Compound & Theory & Remark & Defect segregation energy with respect to bulk TiN (negative = bound) [eV] \\
\hline
diffusion of the N vacancy along the Σ13 (510)[001] symmetric tilt grain boundary in rock-salt TiN & RPBE & not checked against measurements & 0.06 \\